Simulation summary

DFT-r2SCAN predicts that an interstitial Ni atom in B-Nb2O5 has a distance from the Ni atom to its nearest neighbour, O (charge +4) of 1.83 Å, a distance from the Ni atom to its nearest neighbour, O (charge +3) of 1.85 Å, a distance from the Ni atom to its nearest neighbour, O (charge +2) of 1.95 Å, a distance from the Ni atom to its nearest neighbour, O (charge +1) of 1.89 Å and a distance from the Ni atom to its nearest neighbour, O (charge 0) of 1.80 Å.